DFT results

At the r2SCAN+rVV10 level, a neutral Al vacancy (V_Al) (site 4 of 4) in monoclinic intermetallic MnAl5 in P21/m, No. 11 (Al-rich case, periodic cell with 36 atoms) (remark: doubtful: the cells may be in different spin or electronic states, so their differences needn't come from the stated change) shows an energy of formation of 0.1 eV.
According to hybrid DFT (HSE06), a neutral Zr vacancy (13-fold site) in Zr4AgZn in P4/mmm (24-atom cell, from the pure elements) (remark: doubtful: it includes the strain energy of another functional's geometry) has an energy of formation of 2.8 eV.
According to DFT (r2SCAN), a neutral Cu vacancy in CuAuF5 in C2/c (28-atom cell, from the pure elements) (remark: doubtful: it includes the strain energy of another functional's geometry) has an energy of formation of 5.1 eV.
At the r2SCAN+D3(BJ) level, neutral antisite Se on the S sublattice (Se_S) in orthorhombic BaLaCuS2Se in Cmcm, No. 63 (vs. pure elements, 36 atoms/cell) shows an energy of formation of 0.3 eV.